First-principles data

C16H24Cl4CuN2 (space group C2)
functional: N12
maximum site-projected spin moment: 0.453 Bohr magnetons

NiSeO₃ (space group Pnma)
functional: B1WC
remark: not the ground state
maximum site-projected spin moment: 1.701 Bohr magnetons
expt.: ordered moment = 2.11 μB (perovskite, for Ni, 2.3 K, neutron powder diffraction)

BaCoSe₂O₈ (space group R-3), spins parallel
functional: LDA+U
maximum site-projected spin moment: 2.706 Bohr magnetons

FeInF₆ (space group R-3m)
functional: r2SCAN meta-GGA
remark: not the ground state
maximum site-projected spin moment: 4.128 Bohr magnetons

RbCuInF₆ (space group P-31c)
functional: DFT (PBEsol)
maximum site-projected spin moment: 0.746 Bohr magnetons
energy relative to the ordered P312 structure: -0.226 meV atom⁻¹

Ba₃NiO₄ (space group R-3c), +2% uniaxial strain along [0001]
functional: r2SCAN meta-GGA
maximum site-projected spin moment: 1.371 Bohr magnetons
strain energy: 1.628 meV atom⁻¹
uniaxial normal stress (compression negative): 1.510 GPa

AgFeO2 (space group P63/mmc), spins up-up-down-down
functional: WC
maximum site-projected spin moment: 0.987 Bohr magnetons
energy relative to the FM-initialized state: 8.316 meV per Fe atom

VW₄S₆Se₄ (space group P3m1)
functional: HISS
maximum site-projected spin moment: 1.745 Bohr magnetons

Rb₂MgMnF₆ (space group Fm-3m), spins ferromagnetic
functional: r2SCAN-L
maximum site-projected spin moment: 4.609 Bohr magnetons

K₂BaMnV₂O₈ (space group P-3m1), -2% biaxial strain in the (11-20) plane
functional: PBEsol+U
maximum site-projected spin moment: 4.547 Bohr magnetons

HfZrMn₄ (space group F-43m), spins up-up-down-down
functional: DFT-LDA
remark: doubtful
maximum site-projected spin moment: 0.001 Bohr magnetons

RbCrS2O8 (space group P-3)
functional: r2SCAN+SOC
maximum site-projected spin moment: 2.832 Bohr magnetons
largest single-atom μ_orb (magnitude): 0.028 Bohr magnetons

MnCN₂ (space group P-6m2)
functional: DFT (PBEsol)
maximum site-projected spin moment: 3.981 Bohr magnetons

Li₄CoSn₂S₇ (space group C2)
functional: ωB97X
maximum site-projected spin moment: 2.579 Bohr magnetons

K₂Pd₂CoS₄ (space group Fmmm), spins ferromagnetic
functional: OFR2
maximum site-projected spin moment: 0.974 Bohr magnetons

MgRh₆Ni (space group C2/m)
functional: LDA (VWN)
maximum site-projected spin moment: 0.000 Bohr magnetons